Neutral interstitial F in KBrF$_4$ (potassium tetrafluorobromate(III)) [I4/mcm, tetragonal] (24 atoms per supercell, pure elements as reference) was studied in GGA-PBEsol, where its formation energy E$_f$ equals 0.3 eV.

Within rMS-RPBEl, Sn incorporated on the Si sublattice in Ba$_2$MgSi$_2$O$_7$ (barium magnesium disilicate) [C2/c, monoclinic] (1 out of 8) is found to have a calculated width of the largest electronic gap close to E$_F$ of 4.128 eV and a calculated E$_{LUMO}$ − E$_{HOMO}$ of 4.128 eV. Measurements on Ba2MgSi2O7 (phase not stated) find a band gap of 7.44 eV (approximate, host of Eu-doped phosphor, photoluminescence excitation).

Within HISS, neutral interstitial O in FrHO [Cmc2$_1$, orthorhombic] (36-atom simulation cell) (remark: doubtful) is found to have a calculated width of the largest electronic gap close to E$_F$ of 2.842 eV.

Within r2SCAN-L, Al$_2$MoO$_6$(0 0 1) [P4$_2$/mnm, tetragonal] (17.1 Å thin film) is found to have an ionization energy of 5.2 eV.

Sc$_3$Hf$_2$ZrN$_6$ [C2/m, monoclinic] was studied in GGA-PBEsol, where its N(E) within ~0.4 eV of E$_F$ equals 0.231 states/eV per atom.

ZrMoN(1 0 0) [P4/nmm, tetragonal] (6.4 Å thin film) was studied in HSE06 hybrid DFT, where its workfunction equals 3.1 eV.

Cd$_2$HgZn$_2$S$_5$ [Cm, monoclinic] was studied in HSE06 hybrid DFT, where its ΔH$_{mix}$ relative to Hg$_3$Zn$_2$S$_5$ (Cm) and Cd$_3$Zn$_2$S$_5$ (Cm) equals 0.145 meV atom⁻¹.

Neutral interstitial F in RbAgSiF$_6$ [P312, trigonal] (27-atom simulation cell) was studied in AM05, where its total spin magnetic moment of the cell equals 0.991 μ_B and its largest on-site spin moment equals 0.322 μ_B.

PbAl$_2$ZrO$_6$(11$\bar{2}$0) [P$\bar{3}$m1, trigonal] (3.4 Å thin film) was studied in HSE06 hybrid DFT, where its calculated E$_g$^dir equals 3.749 eV.

Cd$_5$S$_4$Se [I$\bar{4}$, tetragonal] was studied in SevenNet-0+D3(BJ) (machine-learned potential), where its mean atomic volume equals 26 A^3/atom.

Within HSE06 hybrid DFT, Sr$_2$AgAl(0 1 0) [P2$_1$/m, monoclinic] (4.7 Å thin film) is found to have a N(E) within ~0.2 eV of E$_F$ of 0.589 states/eV per atom.

Within SCAN+rVV10, a neutral F vacancy (site 2 of 2) in CsH4MnO2F4 [C2/c] (24-atom cell, from the pure elements) (remark: doubtful: it includes the strain energy of another functional's geometry) is found to have a formation energy E$_f$ of 3.8 eV.

BaMgGaSn$_2$(1 0 0) [I$\bar{4}$m2, tetragonal] (7.0 Å thin film) was studied in GGA-PBEsol, where its calculated VBM–CBM gap equals 0.0 eV.

Ge incorporated on the In sublattice in a sheet of InSiTe$_3$ (1 out of 6) was studied in sX-LDA (remark: doubtful: the run may have ended in a false, metastable or unconverged electronic or spin state), where its electron affinity equals 5.4 eV.

Pt incorporated on the Fe sublattice in full-Heusler Co$_2$FeSi (12.5% Pt-doped) was studied in r2SCAN+rVV10, where its N(E) within ~0.4 eV of E$_F$ equals 0.334 states/eV per atom, its spin polarisation in the vicinity of the Fermi level equals -13.07 %, its total spin magnetic moment of the cell equals 44.13 μ_B and its largest on-site spin moment equals 3.123 μ_B.

RhPtGe [F$\bar{4}$3m, cubic] was studied in GGA-PBEsol, where its N(E) within ~0.2 eV of E$_F$ equals 0.355 states/eV per atom, its average Fermi velocity equals 8.204 10⁵ m/s, its G$_{VRH}$ equals 68.63 GPa, its E$_{VRH}$ equals 185.7 GPa, its elastic stiffness c11 equals 344.8 GPa and its elastic stiffness c12 equals 143.4 GPa.

Na$_2$LaSbTe$_3$S [Pm, monoclinic] was studied in GGA-PBEsol, where its static relative permittivity equals 26.

The (11-20) surface of Pb2SnSTe2 [P3m1] (8.8 Å film) was studied in r2SCAN+rVV10+SOC, where its calculated VBM–CBM gap equals 0.8 eV.

Within HSE12, InAl3P4 [Pc] is found to have a calculated width of the largest electronic gap close to E$_F$ of 2.829 eV and a calculated E$_{LUMO}$ − E$_{HOMO}$ of 2.829 eV.

Ti incorporated on the Sn sublattice in RuSn$_2$ [I4/mcm, tetragonal] (1 out of 16) was studied in r2SCAN meta-GGA, where its lattice parameter along the a axis equals 6.352 Å, its c-axis length equals 5.768 Å, its mean dopant–neighbour distance over the 15 closest atoms equals 3.195 Å and its relative change in volume per atom equals -0.942 %.

Si incorporated on the P sublattice (site 2 of 4) in Ga$_4$NP$_2$As [Cm, monoclinic] (1 out of 12) was studied in DFT-LDA (remark: doubtful: it includes the strain energy of another functional's geometry), where its substitutional energy equals 1.6 eV.

Within optB86b-vdW, SrRh$_2$SiGe(1 1 0) [P4/nmm, tetragonal] (6.3 Å thin film) is found to have a workfunction of 3.8 eV.

Within PET-OMat-S (machine-learned potential), Hf$_2$NiGeSi [C2/m, monoclinic] is found to have a G$_{VRH}$ of 80.57 GPa, an E$_{VRH}$ of 205.7 GPa, a Voigt-Reuss-Hill Poisson ratio ν$_{VRH}$ of 0.277, a v$_L$ (polycrystal) of 4.941 km/s, an isotropic aggregate V$_S$ of 2.745 km/s and a θ$_D$ from the mean sound velocity of 360.9 K.

Within r2SCAN+D3(BJ), a sheet of Hf3Se2 [I4/mmm] (1 layer) (remark: doubtful) is found to have a workfunction of 3.9 eV.

Within r2SCAN meta-GGA, a neutral Mn-on-Si antisite in MnFeSi$_2$ [P4/mmm, tetragonal] (32-atom simulation cell) is found to have a spin polarisation in the vicinity of the Fermi level of -29.62 %, a total spin magnetic moment of the cell of 7.955 μ_B and a largest on-site spin moment of 2.646 μ_B.

Within r2SCAN meta-GGA, Te incorporated on the Br sublattice (site 1 of 2) in Na$_2$AgSbBr$_6$ [R3, rhombohedral] (1 out of 24) is found to have a total spin magnetic moment of the cell of 1 μ_B and a largest on-site spin moment of 0.429 μ_B.

Within r2SCAN meta-GGA, a (100)-oriented film of NbRh$_5$ (t ≈ 8 Å, outermost Nb atoms replaced with Ta) is found to have a N(E) within ~0.2 eV of E$_F$ of 1.256 states/eV per atom.

A neutral Ti-on-Al antisite (11-fold site) in TiIrAl$_5$ [P4/mmm, tetragonal] (28 atoms per supercell, pure elements as reference) was studied in GGA-PBEsol, where its formation energy E$_f$ equals 0.2 eV.

Within MACE-MPA-0 (machine-learned potential), the (100) surface of RuPt4Pd3 [I4/mmm] (3.9 Å film) is found to have a surface energy γ of 1.8 J/m2.

Rb incorporated on the Ba sublattice in Ba$_2$NiSbO$_6$ [I4/mmm, tetragonal] (1 out of 6) was studied in r2SCAN meta-GGA, where its lattice parameter along the a axis equals 5.648 Å, its c-axis length equals 8.003 Å, its mean dopant–neighbour distance over the 12 closest atoms equals 2.864 Å and its relative change in volume per atom equals -1.067 %.

MgRuO$_4$(0 0 1) [P2$_1$/c, monoclinic] (5.0 Å thin film) was studied in GGA-PBEsol, where its surface energy γ equals 1.0 J/m2.

Within r2SCAN+SOC, F incorporated on the C sublattice in NaCl-type hafnium monocarbide (1 out of 16) (remark: doubtful) is found to have a substitutional energy of -2.9 eV.